Simulation summary

rev-vdW-DF2 gives ZrSn3Te7Se [Pm] a DOS within ~0.4 eV of E_F of 0.665 states/eV per atom.
PBEsol predicts that tetragonal Sc2CuRu [P4/mmm] has a DOS within ~0.4 eV of E_F of 0.551 states/eV per atom, a G_Hill of 56.45 GPa, a VRH-averaged elastic modulus E of 147.6 GPa, an ω_max(Γ) of the simulation cell of 271.4 cm-1, a ΔH_mix relative to ScRu (Pm-3m) and ScCu (Pm-3m) of -49.36 meV per atom and a ν_VRH of 0.308.
WC predicts that tetragonal Ti2Co3NiAl6 [I4mm] has a DOS within ~0.4 eV of E_F of 0.639 states/eV per atom.
r2SCAN gives rhombohedral Co2NiCu3Sn6 [R-3] (under 8 GPa pressure) a DOS within ~0.4 eV of E_F of 0.485 states/eV per atom.
r2SCAN gives InBi [P4/nmm] (remark: doubtful: it relaxed to a cell whose proportions differ from the given one's by over 8%) a DOS within ~0.4 eV of E_F of 0.285 states/eV per atom.
PBEsol gives MnCoNi4 [Pmm2] a DOS within ~0.4 eV of E_F of 1.441 states/eV per atom, a spin polarisation near the Fermi level of -16.30 %, an ω_max(Γ) of the simulation cell of 313.6 cm-1 and a highest spin magnetic moment among all atomic sites of 2.335 Bohr magnetons.
rVV10 predicts that orthorhombic Ti2WMoS2Se6 [Pmm2] (under biaxial strain of -2% in the (010) plane) has a DOS within ~0.4 eV of E_F of 0.583 states/eV per atom, an E(ε) − E(0) of 9.541 meV per atom and a direction-averaged in-plane stress σ_ip (positive for tension) of -3.761 GPa.
LDA predicts that monoclinic Ni2Ga2Ge [C2/m] has a DOS within ~0.4 eV of E_F of 0.306 states/eV per atom.
HISS gives orthorhombic Ca4Au4AsP3 [Fmm2] a DOS within ~0.4 eV of E_F of 0.153 states/eV per atom and a ΔH_mix relative to CaAuAs (P-6m2) and CaAuP (P-6m2) of 0.285 meV per atom.
optB88-vdW gives monoclinic Zr6Al2GaC3 [C2/m] (under biaxial strain of -3% in the (001) plane) a DOS within ~0.4 eV of E_F of 0.449 states/eV per atom.
r²SCAN+SOC gives tetragonal BeAg2GeTe4 [I-42m] a DOS within ~0.4 eV of E_F of 0.238 states/eV per atom.
r2SCAN predicts that monoclinic Co2NiSi3P6 [C2] has a DOS within ~0.4 eV of E_F of 0.461 states/eV per atom.
HSE06 gives A15 Nb3Bi a DOS within ~0.4 eV of E_F of 0.381 states/eV per atom and an ω_max(Γ) of the simulation cell of 220.0 cm-1.
r2SCAN gives orthorhombic Mn4Zn3GaSi4 [Amm2] a DOS within ~0.4 eV of E_F of 0.348 states/eV per atom, a spin polarisation near the Fermi level of -26.70 % and a highest spin magnetic moment among all atomic sites of 2.370 Bohr magnetons.
rMS-RPBEl predicts that monoclinic TaNbPt2S6Se2 [Cm] has a DOS within ~0.4 eV of E_F of 0.400 states/eV per atom.
r2SCAN gives monoclinic In2CuGa3O6 [C2/m] (under biaxial strain of +3% in the (001) plane) a DOS within ~0.4 eV of E_F of 0.200 states/eV per atom, an E(ε) − E(0) of 19.85 meV per atom and a direction-averaged in-plane stress σ_ip (positive for tension) of 8.221 GPa.
PBEsol+SOC gives rhombohedral Nd2Ir3Pt [R-3m] a DOS within ~0.4 eV of E_F of 2.390 states/eV per atom, a highest spin magnetic moment among all atomic sites of 2.961 Bohr magnetons, a highest atom-resolved orbital moment m_L in absolute value of 2.172 Bohr magnetons and a ΔH_mix relative to NdPt2 (Fd-3m) and NdIr2 (Fd-3m) of 8.715 meV per atom.
LDA gives tetragonal Mg5CdPt4Au2 [I4/mmm] (under 10 GPa pressure) a DOS within ~0.4 eV of E_F of 0.226 states/eV per atom.
LDA gives tetragonal Hf8Al3Pb [P422] a DOS within ~0.4 eV of E_F of 0.976 states/eV per atom.
PBEsol predicts that monoclinic TaAu5 [P2/m] has a DOS within ~0.4 eV of E_F of 0.647 states/eV per atom and an ω_max(Γ) of the simulation cell of 157.3 cm-1.
r2SCAN predicts that Bi2RuAlO6 [R-3] has a DOS within ~0.4 eV of E_F of 0.309 states/eV per atom, a spin polarisation near the Fermi level of -91.52 %, an ω_max(Γ) of the simulation cell of 693.6 cm-1 and a highest spin magnetic moment among all atomic sites of 0.658 Bohr magnetons.
revTPSS gives monoclinic Ti2NbV2Fe [C2/m] a DOS within ~0.4 eV of E_F of 0.995 states/eV per atom.
r2SCAN predicts that triclinic TaSbAs [P1] has a DOS within ~0.4 eV of E_F of 0.125 states/eV per atom and a ΔH_mix relative to TaAs2 (C2/m) and TaSb2 (C2/m) of 36.80 meV per atom.
LDA predicts that La5YAu4Li2 [I4mm] has a DOS within ~0.4 eV of E_F of 1.061 states/eV per atom.
r²SCAN+SOC gives LaAgMg3In2 [P-4m2] a DOS within ~0.4 eV of E_F of 0.438 states/eV per atom and a ΔH_mix relative to LaAgIn5 (P4/mmm) and LaAgMg5 (P4/mmm) of -102.8 meV per atom.
HISS predicts that Au4Al [I4/m] has a DOS within ~0.4 eV of E_F of 0.236 states/eV per atom.
PBEsol gives orthorhombic Sc4Ag4Al3In [Imm2] (remark: doubtful: it relaxed to a cell whose proportions differ from the given one's by over 8%) a DOS within ~0.4 eV of E_F of 0.684 states/eV per atom, a G_Hill of 49.89 GPa, a VRH-averaged elastic modulus E of 126.4 GPa, an ω_max(Γ) of the simulation cell of 312.5 cm-1, a ΔH_mix relative to ScAgIn (P-6m2) and ScAgAl (P-6m2) of 2.634 meV per atom and a ν_VRH of 0.267.
r2SCAN predicts that tetragonal La3MnN [P4/mmm] has a DOS within ~0.4 eV of E_F of 0.829 states/eV per atom, a spin polarisation near the Fermi level of -11.60 % and a highest spin magnetic moment among all atomic sites of 4.475 Bohr magnetons.
LDA predicts that orthorhombic Ca6Ni2PdIn3 [Cmmm] has a DOS within ~0.4 eV of E_F of 0.629 states/eV per atom.
LDA gives B2 MgSc a DOS within ~0.4 eV of E_F of 1.122 states/eV per atom.
LDA predicts that LaInGe2 [P-3m1] has a DOS within ~0.4 eV of E_F of 0.370 states/eV per atom.
PBEsol gives trigonal V3Mo3Al2C4 [P-3m1] a DOS within ~0.4 eV of E_F of 0.676 states/eV per atom, a G_Hill of 134.6 GPa, a VRH-averaged elastic modulus E of 334.5 GPa, a C11 of 383.3 GPa, a C12 of 106.0 GPa and a C13 of 150.7 GPa.